Simulation summary

When a neutral Co-on-Ru antisite defect in MnRuCoSi (space group F4̄3m) (32-atom supercell, elemental reference states) is calculated with SevenNet-l3i5 (machine-learned potential), the E_form is 0.10 eV.

When the neutral O interstitial in InAl₅N₅P (space group P3m1) (48-atom supercell, elemental reference states) is calculated with MACE-MPA-0 (machine-learned potential), the E_form is -2.27 eV.